BiMnO4 [#63] / r²SCAN+U / electron effective mass along the b axis: 1.7 m0 / electron effective mass along a: 2.1 m0 / electron effective mass along the c axis: 4.3 m0
Rb4ScPu3S8 [R-3m] / r²SCAN+rVV10 / m_e* in the ab plane: 6.3 m0
Rb2BaNp2O7 [#139] / r2SCAN / m_e* in the ab plane: 4.1 m0
Rb2Na4Be2O5 [#136] / r2SCAN / m_e* in the ab plane: 0.41 m0 / electron effective mass along the c axis: 0.47 m0